Simulation summary

At the DFT-LDA level, the Vac_{Hf}× defect (16-fold site) in monoclinic Hf2RuSi2 in C2/m, no. 12 (30-atom supercell, referenced to the pure elements) (remark: doubtful: it includes the strain energy of another functional's geometry) shows a formation energy of 4.1 eV.
According to r²SCAN, the P_{i}× defect in tetragonal Y4ScP5 in I4/m, no. 87 (30-atom supercell, referenced to the pure elements) has a formation energy of 2.6 eV.
At the PET-OMat-S (machine-learned potential) level, the C_{N}× defect (site 3 of 3) in tetragonal Hf4ZrC2N3 in I4mm, no. 107 (50-atom supercell, referenced to the pure elements) shows a formation energy of 1.4 eV.
According to rVV10, the Vac_{Pt}× defect (next to 3 S and 3 Se) in monoclinic SnPt3S4Se4 in Cm, no. 8 (36-atom supercell, referenced to the pure elements) (remark: doubtful: the cell, or its vacuum, may be too small for this result) has a formation energy of 2.7 eV.
According to HSE, the O_{i}× defect in triclinic ordered PbCdS0.5Se1.5 in P1, no. 1 (32-atom supercell, referenced to the pure elements) has a formation energy of 0.0 eV.
According to rVV10, the Vac_{In}× defect (site 2 of 7) in triclinic ordered In0.875Ga0.125Se0.5S0.5 in P1, no. 1 (32-atom supercell, referenced to the pure elements) (remark: doubtful) has a formation energy of 2.2 eV.
At the PET-MAD-S 1.6 (machine-learned potential) level, the Vac_{Hf}× defect (site 1 of 2) in tetragonal ordered Hf0.4Zr0.4Ti0.2N in I4mm, no. 107 (50-atom supercell, referenced to the pure elements) shows a formation energy of 1.6 eV.
At the SOGGA level, the Vac_{Mg}× defect in tetragonal MgLaZnIn2 in I-4m2, no. 119 (25-atom supercell, referenced to the pure elements) (remark: doubtful: it includes the strain energy of another functional's geometry) shows a formation energy of 0.6 eV.